First-principles data

| Formula | Space group | Case | Method | Result |
|---|---|---|---|---|
| Si3GeSn2 | P3m1 | - | MACE-MPA-0 (machine-learned potential) | lowest optical-branch frequency at the BZ center (negative for an imaginary mode) 53.45 cm-1 |
| ScInAl2N4 | R-3m | (11-20) surface, 6.2 Å film | PBE | calculated minimum direct band gap 0.181 eV |
| 2H-WS2 | P63/mmc | neutral tungsten antisite on the sulfur site, calculated in a cell of 24 atoms | rev-vdW-DF2 | net μ_spin per cell 2.003 Bohr magnetons; largest local spin magnetic moment μ_spin 1.289 Bohr magnetons |
| vacancy-ordered double perovskite PbCs2Cl6 | Fm-3m | (111) facet, 18.8 Å slab | PBE | calculated band gap E_g 1.5 eV |
| Mg2CdO3 | I-4m2 | neutral cadmium interstitial, calculated in a cell of 30 atoms | HSE06@PBE | calculated highest occupied to lowest unoccupied eigenvalue gap 1.530 eV |
| rock-salt YSb | Fm-3m | (001) surface, 12.2 Å film | PBEsol | density of states within about 0.2 eV of the Fermi energy 0.130 states/eV per atom |
| VF2 | P42/mnm | (001) surface, 6.5 Å film | PET-OMat-S (machine-learned potential) | surface energy γ 1.0 J m-2 |
| AlAsN2O | Cc | (010) facet, 11.6 Å slab | PBEsol | electron affinity (EA) 4.2 eV |